Calculated properties

orthorhombic Ru-Ni compound RuNi₅ in Pmmn, No. 59, (010)-oriented surface, film thickness 3.7 Å by HISS → net magnetic moment μ 1.10 μB per atom
CaS2O6 in R3, sheet, 2 layers by r2SCAN+D3(BJ) (remark: doubtful) → electron affinity χ 2.18 eV
trigonal LuO₈P₂Rb₃ in P3̄m1, No. 164, neutral missing rubidium atom (7-fold site), calculated in a cell of 42 atoms by DD-RSH-CAM (remark: doubtful: the run may have ended in a false, metastable or unconverged electronic or spin state) → calculated maximum bandgap in the neighbourhood of the Fermi energy 7.453 eV, calculated HOMO-LUMO gap 0.000 eV, largest local magnetic moment (spin contribution) 0.188 μ_B
rhombohedral Al₆BP₇ in R3m, No. 160, neutral missing phosphorus atom (site 6 of 7), relative to the pure elements, supercell of 42 atoms by PBEsol → formation energy E_f 3.83 eV
triclinic ordered PbS₀.₆₂₅Se₀.₃₇₅ in P1̄, No. 2, neutral selenium-on-lead antisite (site 4 of 4), calculated in a cell of 32 atoms by optB86b-vdW → calculated maximum bandgap in the neighbourhood of the Fermi energy 0.277 eV, calculated HOMO-LUMO gap 0.277 eV
full-Heusler AuBiSr₂, (110)-oriented surface, film thickness 11.1 Å by HSE12s → electron affinity χ 2.75 eV
hexagonal magnesium cadmium zinc oxide MgCdZnO₃ in P6₃mc, No. 186, neutral missing cadmium atom, calculated in a cell of 48 atoms by RS-DDH → calculated maximum bandgap in the neighbourhood of the Fermi energy 1.298 eV, calculated HOMO-LUMO gap 0.521 eV, net spin magnetic moment per cell 2 μ_B, largest local magnetic moment (spin contribution) 0.573 μ_B
triclinic AlBr₂Cl₄Ti in P1̄, No. 2 by HSE06 (remark: doubtful: it includes the strain energy of another functional's geometry) → formation energy -1.51 eV per atom
orthorhombic ClI₂InPb in Cmcm, No. 63 by r2SCAN+rVV10 → CBM effective mass 0.42 m0
orthorhombic V-Zn-Pt compound VZn₃Pt₅ in Imm2, No. 44 by r2SCAN (remark: doubtful: the cell and its end members may not have kept one structure) → energy relative to the composition-weighted average of VZn₈ and VPt₈ in their I4/mmm forms -265.1 meV/atom
rock-salt tantalum carbide, aluminum at the tantalum position, Al doping level: 6.25% by HSE06 → DOS near E_F (about ±0.4 eV) 0.276 states/eV per atom
chalcopyrite cadmium germanium arsenide, chromium at the germanium position, Cr doping level: 25% by MS2 → calculated maximum bandgap in the neighbourhood of the Fermi energy 0.208 eV, calculated HOMO-LUMO gap 0.208 eV [observed: undoped CdGeAs2 (chalcopyrite, I-42d): band gap 0.55 eV]